compound; symmetry; functional; K0 [GPa]
Zr₃Sc; Pm3̄m; r2SCAN+rVV10; 82
TiGaF₆; P1̄; r2SCAN+U; 29